First-principles data

P (space group C2/m) by r²SCAN+rVV10 shifted to the HSE06 gap → onset of direct absorption at 1 per μm 3.84 eV, calculated onset above band gap 0.47 eV, onset of direct absorption at 10 per μm 4.20 eV, direct absorption at 589 nm 0.00 per μm, efficiency of an ideal solar cell 0.5 μm thick by direct absorption 0.2 %
Ba3Nb2VO9 (space group P-3m1) by r²SCAN+U → elastic constant (C11) 274 GPa, elastic constant (C12) 83.2 GPa, elastic constant (C13) 81.8 GPa, elastic constant (C33) 275 GPa, elastic constant (C44) 95.7 GPa, elastic constant (C14) -1.2 GPa
Cs6RaBr8 (space group R-3) by r²SCAN+rVV10 shifted to the HSE06 gap → onset of direct absorption at 1 per μm 5.35 eV, calculated onset above band gap 0.07 eV, onset of direct absorption at 10 per μm 6.09 eV, direct absorption at 589 nm 0.00 per μm, efficiency of an ideal solar cell 0.5 μm thick by direct absorption 0.0 %
Cs2Ni2PtSe4 (space group Fmmm) by r²SCAN+rVV10 → calculated band gap 1.04 eV
BaMg4In2 (space group R-3m) by r²SCAN → states at the Fermi level per eV per atom of its element (Ba 5d) 0.77, states at the Fermi level per eV per atom of its element (In 5s) 0.019, states at the Fermi level per eV per atom of its element (In 5p) 0.57
NiCu3 (space group Pnma) by r²SCAN → states at the Fermi level per eV per atom of its element (Ni 3d) 0.99, states at the Fermi level per eV per atom of its element (Cu 3d) 0.11
RbMnPuBr6 (space group P-31c) by r²SCAN+U+rVV10 → sizes of spin moments (with spin-orbit coupling, Mn) 4.56 μB, sizes of spin moments (with spin-orbit coupling, Pu) 4.63 μB
Ta3Cu2N (space group P4132) by r²SCAN → elastic constant (C11) 375 GPa, elastic constant (C12) 168 GPa, elastic constant (C44) 129 GPa
NaCaLaH6 (space group P3) by r²SCAN shifted to the HSE06 gap → refractive index at long wavelengths 2.00, electronic permittivity 3.99, refractive index at 589 nm 2.07, birefringence at long wavelengths 0.021, birefringence at 589 nm 0.013, Abbe number 18
SrNiSn3 (space group Pmn21) by r²SCAN → resistivity times mean free path along worst axis 38.3 ×10⁻¹⁶ Ω m²
BiHfZrO6 (space group Cmm2) by r²SCAN → shear modulus 80.8 GPa, Young's modulus 212 GPa, Poisson ratio 0.31, density 7.84 g/cm³, hydrostatic bulk modulus 183 GPa, universal anisotropy index 2.2
Ca2CoAgN (space group P4/mmm) by r²SCAN → largest spin moment within a sphere 1.20 μB
NbRuPtGa (space group I-4m2) by r²SCAN → states at the Fermi level 0.17 per eV per atom
Pt5Cu2Sn (space group Pbam) by r²SCAN → width of hyperbolic range 0.00 eV, mean interband ε2 from 800 to 2500 nm 59
ScCrRh4Al2 (space group P4/mmm) by r²SCAN → formation energy -0.91 eV per atom
BaCuCrSe3 (space group P21/m) by r²SCAN shifted to the HSE06 gap → calculated onset above band gap 0.12 eV, onset of direct absorption at 10 per μm 2.12 eV, direct absorption at 589 nm 9.3 per μm, efficiency of an ideal solar cell 0.5 μm thick by direct absorption 27.3 %